An ultrathin sheet of monoclinic Sn₃S₂Se₄ in C2/m (2L) was studied in HSE06@PBE, where its CBM depth below vacuum equals 5.09 eV.

Within DFT (LDA), a sheet of SnPb3S2Se2 (remark: doubtful) is found to have a CBM depth below vacuum of 3.49 eV.

The (112̄0) surface plane of delafossite silver aluminum oxide in R3̄m (film 5.8 angstroms in thickness) was studied in DFT-PBEsol, where its CBM depth below vacuum equals 3.77 eV.

Within PBE+D3(BJ), an ultrathin sheet of rhombohedral Sb₂STe₂ in R3m (2L) (remark: doubtful) is found to have a CBM depth below vacuum of 3.89 eV.

Within HSE06@PBE, a (010) film of InI (about 12 Å thick, with K for the outermost In) is found to have a CBM depth below vacuum of 1.91 eV.

The (100) surface plane of orthorhombic MgCdZnO₃ in Imm2 (film 6.7 angstroms in thickness) was studied in DFT-PBEsol, where its CBM depth below vacuum equals 4.48 eV.

Within DFT (LDA), an ultrathin sheet of rhombohedral ordered GaSe₀.₅S₀.₅ in R3m (3L) (remark: doubtful) is found to have a CBM depth below vacuum of 3.77 eV.

The (010) surface of Cd3SeTe2 in Imm2 (20.2 Å film) was studied in DFT-r2SCAN, where its CBM depth below vacuum equals 4.28 eV.

Within PBE+D3(BJ), a sheet of MoSTe in Cm (3 layers) (remark: doubtful) is found to have a CBM depth below vacuum of 3.98 eV.

The (112̄0) surface plane of CuPt-ordered In₀.₅Ga₀.₅Sb (film 6.8 angstroms in thickness) was studied in HSEsol, where its CBM depth below vacuum equals 4.39 eV.

Within HSE06@PBE, the (100) surface plane of orthorhombic ordered Sn₀.₅Si₀.₅O₂ in Pmn2₁ (film 7.4 angstroms in thickness) is found to have a CBM depth below vacuum of 5.64 eV.

Within DFT-PBEsol, an ultrathin sheet of MnNiCl₄ is found to have a CBM depth below vacuum of 5.59 eV.

Within DFT-PBEsol, the (010) surface plane of monoclinic ordered MgSe₀.₇₅Te₀.₂₅ in Cm (film 8.6 angstroms in thickness) is found to have a CBM depth below vacuum of 3.51 eV.

Within HSE03, the (110) surface plane of cubic boron nitride (film 7.7 angstroms in thickness) is found to have a CBM depth below vacuum of 3.76 eV. Experimentally, BN (cubic, F-43m) has an electron affinity of -0.3 eV.

Within DFT-PBEsol, the (001) surface plane of monoclinic NaSbO₂ (sodium antimonite) in C2/c (film 8.7 angstroms in thickness) is found to have a CBM depth below vacuum of 2.92 eV.

The (001) surface plane of cubic HfOS (hafnium oxysulfide) in P2₁3 (film 5.6 angstroms in thickness) was studied in DFT-PBE, where its CBM depth below vacuum equals 3.05 eV.